First-principles data

| compound | space group | case | theory | remark | result | measured |
|---|---|---|---|---|---|---|
| cubic manganese(IV) oxide | Fd-3m | neutral O vacancy, simulation box of 24 atoms | r2SCAN | not the ground state | calculated maximum gap around the Fermi energy 1.186 eV; calculated energy of the lowest unoccupied state relative to the highest occupied state 0.000 eV | undoped MnO2 (pyrolusite, P42/mnm): band gap = 0.25 eV |
| hexagonal In7Sn3 | P63mc | - | PBEsol | - | DOS within ~0.4 eV of EF 0.518 states/eV per atom | - |
| hexagonal Sc2CS | P63/mmc | (11-20) surface plane, film thickness 8.5 Å | SevenNet-l3i5 (machine-learned potential) | - | γ_surf 1.59 J/m^2 | - |
| Ti3MoSi4 | Cmc21 | (110) surface, 11.7 Å film | r2SCAN | - | mean distance to the closest neighbouring atom 2.440 Å; vertical distance between the film's topmost and bottommost nuclei 11.12 Å; smallest interatomic separation 2.336 Å | - |
| orthorhombic zinc metasilicate | Pnma | neutral O vacancy (4-fold site), simulation box of 40 atoms | r2SCAN | - | average displacement of first-nearest-neighbor atoms away from the defect site -0.127 Å; largest atomic shift in the host crystal 0.605 Å | - |
| monoclinic Ba2CaAg2S4 | C2/m | - | HSE06 | - | heat of formation -1.57 eV atom⁻¹ | - |
| Ni3Ge2 | R-3m | (0001) surface, 12.2 Å film | HISS | - | electron work function 4.80 eV | - |
| tetragonal MnCo5Ga2 | I4/mmm | (100) surface plane, film thickness 4.0 Å | HSE06 | doubtful: it includes the strain energy of another functional's geometry | γ_surf 1.35 J/m^2 | - |
| CdZn4Te5 | I-4 | (100) surface, 19.4 Å film | WC | - | IP 5.13 eV | - |
| rhombohedral Ni2PbPtO6 | R3 | neutral Ni vacancy (site 2 of 2), 40-atom cell, μi = μi(pure element) | PBEsol | - | E_f 0.81 eV | - |
| rhombohedral CoNiCu6 | R3m | (11-20) surface plane, film thickness 6.2 Å | r2SCAN | - | γ_surf 1.97 J/m^2 | - |
| YNiO3 | Pnma | (001) surface, 7.7 Å film | HSE06 | - | calculated energy gap 1.06 eV | - |
| trigonal Li2IrBr6 | P-31m | - | r2SCAN+D3(BJ) | - | DOS within ~0.4 eV of EF 0.530 states/eV per atom; spin polarization ratio near the Fermi energy -35.80 %; Voigt–Reuss–Hill shear modulus 7.51 GPa; Hill Young's modulus EH 19.79 GPa; elastic tensor component C11 42.66 GPa; elastic tensor component C12 16.52 GPa | - |
| monoclinic Mg3Cd2Zn3Se8 | Pm | substitutional Ga impurity at the Zn site (site 2 of 3), site fraction 1/6 | N12 | doubtful: it includes the strain energy of another functional's geometry | ΔE_sub 1.01 eV | - |
| SrPd2Bi | Pna21 | - | WC | doubtful: it includes the strain energy of another functional's geometry | heat of formation -0.64 eV atom⁻¹ | - |
| Y3MnAl3Ge2 | P-62m | - | PBEsol | - | bulk modulus B 94 GPa | - |
| W4MoS6Te4 | - | 2D sheet | PBEsol | - | calculated maximum gap around the Fermi energy 1.450 eV; calculated energy of the lowest unoccupied state relative to the highest occupied state 1.450 eV | - |
| tetragonal NbPd8 | I4/mmm | (100) surface plane, film thickness 12.4 Å | r2SCAN+D3(BJ)-ATM | - | DOS within ~0.2 eV of EF 0.833 states/eV per atom | - |
| orthorhombic Sc2TiRu3Si3 | Amm2 | - | rev-vdW-DF2 | doubtful: it includes the strain energy of another functional's geometry | heat of formation -0.89 eV atom⁻¹ | - |
| rhombohedral Pd2NiAu | R-3m | (10-10) surface plane, film thickness 4.8 Å | PBEsol+SOC | - | magnetic moment per atom 0.36 μB/atom | - |
| Tb2PtAl6Si4 | R-3m | - | MS-B86bl | - | DOS within ~0.4 eV of EF 0.752 states/eV per atom; spin polarization ratio near the Fermi energy -67.02 %; maximum atom-resolved spin moment 5.687 μB | - |
| α-titanium | P63/mmc | (10-11) surface plane, film thickness 6.6 Å | LDA | doubtful: it includes the strain energy of another functional's geometry | γ_surf 2.16 J/m^2 | Ti (P63/mmc): mean surface energy = 1.7 J/m² |
| monoclinic ZrNbNO3 | P21 | (100) surface plane, film thickness 14.9 Å | PBEsol | doubtful: the cell isn't fully relaxed | E_vac − E_CBM 4.45 eV | - |
| BeCu2SnS4 | I-42m | - | LDA | - | calculated energy of the lowest unoccupied state relative to the highest occupied state 0.029 eV | - |
| orthorhombic Ru3CuAl8 | Immm | (010) surface plane, film thickness 8.3 Å | PBEsol | - | DOS within ~0.2 eV of EF 0.376 states/eV per atom | - |
| orthorhombic Ag9Cu | Pmmm | (110) surface plane, film thickness 4.6 Å | LDA | - | DOS within ~0.2 eV of EF 0.286 states/eV per atom | - |
| monoclinic Ir7NiGe4 | C2/m | - | SevenNet-l3i5 (machine-learned potential) | - | atomic volume 14.5 Å^3/atom | - |
| trigonal Sr3Mn2FeO9 | P3m1 | substitutional Sc impurity at the Sr site (site 2 of 3), site fraction 1/9 | LDA | - | DOS within ~0.4 eV of EF 0.289 states/eV per atom; spin polarization ratio near the Fermi energy 29.71 %; net magnetic moment of the simulation cell (spin only) 13 μB; maximum atom-resolved spin moment 3.060 μB | - |
| hexagonal HfNi3Ge2 | P63/mmc | - | HSE06 | - | DOS within ~0.4 eV of EF 0.408 states/eV per atom | - |
| orthorhombic MnFeGa12 | Amm2 | substitutional Zn impurity at the Ga site (next to 1 Fe and 10 Ga), site fraction 1/24 | LDA | doubtful: it includes the strain energy of another functional's geometry | ΔE_sub -0.32 eV | - |
| Pd3CuZn | Cmcm | (001) surface, 6.1 Å film | r2SCAN+SOC | doubtful: it includes the strain energy of another functional's geometry | γ_surf 1.62 J/m^2 | - |
| Zr4TiN5 | I4/m | (110) surface, 10.0 Å film | r2SCAN | - | DOS within ~0.2 eV of EF 0.388 states/eV per atom | - |